{"formula": "HfAgPO₅", "sg": "C2/c, no. 15", "xc": "LDA", "remark": "doubtful: it includes the strain energy of another functional's geometry", "formation enthalpy [eV per atom]": -2.66}
{"formula": "ZnLiP", "sg": "P4/nmm, no. 129", "xc": "PBEsol", "m_e* [m0]": 0.44}
{"formula": "Ca₄KSb₃", "sg": "P4/mmm, no. 123", "xc": "MACE-MPA-0 (machine-learned potential)", "remark": "without LO-TO splitting", "highest-frequency Γ mode without LO–TO splitting [cm^-1]": 192}
{"formula": "BiCuCaTe₃", "sg": "P2₁/m, no. 11", "xc": "r²SCAN", "formation enthalpy [eV per atom]": -0.69}
{"formula": "CaZrO3", "sg": "R-3c", "xc": "MACE-MPA-0+D3(BJ) (machine-learned potential)", "softest optical mode frequency at q = 0 (negative if unstable) [cm^-1]": -134.5}
{"formula": "Sr2NbO4", "sg": "I4/mmm", "case": "+1% uniaxial strain along [110]", "xc": "HSE06", "DOS within ~0.2 eV of E_F [states/eV per atom]": 0.284, "energy difference ΔE with respect to the unstrained lattice [meV atom⁻¹]": 0.515, "σ (uniaxial, tension positive) [GPa]": 1.142}
{"formula": "Rb3Ag3Sb2", "sg": "R-3m", "xc": "PBEsol", "m_e* [m0]": 0.30}
{"formula": "CuNiSrSi", "sg": "P6₃mc, no. 186", "xc": "WC", "remark": "doubtful: it includes the strain energy of another functional's geometry", "formation enthalpy [eV per atom]": -0.41}
{"formula": "Al₈Zr₃Y", "sg": "P3m1, no. 156", "xc": "r²SCAN+D3(BJ)", "formation enthalpy [eV per atom]": -0.59}
{"formula": "Zn₂Ba₂PSbF₂", "sg": "P4mm, no. 99", "xc": "HSE06", "formation enthalpy [eV per atom]": -1.97}
{"formula": "SnLi₂O₃", "sg": "Cmmm, no. 65", "case": "+2.4% uniaxial strain along [100], other dimensions held", "xc": "rigid-ion Morse (force field)", "softest optical mode frequency at q = 0 (negative if unstable) [cm^-1]": 185.3}
{"formula": "ZrMg₂O₄", "sg": "Imma, no. 74", "xc": "PBEsol", "mean atomic volume [Å³ per atom]": 11.8}
{"formula": "ordered HfS₁.₅Te₀.₅", "sg": "P3m1, no. 156", "xc": "LDA (VWN)", "DOS within ~0.2 eV of E_F [states/eV per atom]": 0.239}
{"formula": "YRuCu", "sg": "Imma", "xc": "PBEsol", "bulk elastic modulus [GPa]": 143}
{"formula": "AuAg₂Pt₃Ca₃Sr₃", "sg": "C2, no. 5", "case": "-1.2% biaxial strain in the (100) plane", "xc": "r²SCAN", "mean atomic volume [Å³ per atom]": 25.9}
{"formula": "Cd₅SrO₆", "sg": "C2/m, no. 12", "xc": "PBEsol", "elastic Debye temperature θ_D [K]": 358.7}
{"formula": "Na₃Fr₂Br₂Cl₃", "sg": "Cm, no. 8", "xc": "OFR2", "mean atomic volume [Å³ per atom]": 31.4}
{"formula": "CdTiTeO6", "sg": "P312", "xc": "r²SCAN", "softest optical mode frequency at q = 0 (negative if unstable) [cm^-1]": 89.70, "mean high-frequency relative permittivity": 4.444, "mean long-wavelength refractive index": 2.108, "birefringence Δn (n_e − n_o)": -0.295}
{"formula": "wurtzite InN", "sg": "P63mc", "case": "+4.5% shear strain between [1-100] and [0001]", "xc": "vdW-DF3-opt1", "softest optical mode frequency at q = 0 (negative if unstable) [cm^-1]": 82.48}
{"formula": "Pt₂TiS₂Se₄", "sg": "P3m1, no. 156", "case": "-0.5% biaxial strain in the (0001) plane", "xc": "r²SCAN+D3(BJ)", "out-of-plane strain normal to (0001) [%]": 0.799}
{"formula": "Ta₂O₅", "sg": "Cmmm, no. 65", "case": "+4.5% shear strain between [001] and [100]", "xc": "PBEsol+D3(BJ)-ATM", "remark": "without LO-TO splitting", "highest-frequency Γ mode without LO–TO splitting [cm^-1]": 861}
{"formula": "ScGeTe3", "sg": "P-31m", "xc": "r²SCAN+rVV10", "formation enthalpy [eV per atom]": -0.77}
{"formula": "Pd₂La", "sg": "Fd3̄m, no. 227", "xc": "optPBE-vdW", "softest optical mode frequency at q = 0 (negative if unstable) [cm^-1]": 36.83}
{"formula": "MgSiPAs", "sg": "Cc, no. 9", "xc": "r²SCAN", "lattice parameter along the a axis [angstrom]": 8.230, "length of lattice vector b [angstrom]": 8.232, "lattice parameter c [angstrom]": 6.596, "ρ [g/cc]": 2.977, "average nearest-neighbor distance [angstrom]": 2.352, "β (conventional cell) [°]": 127.8}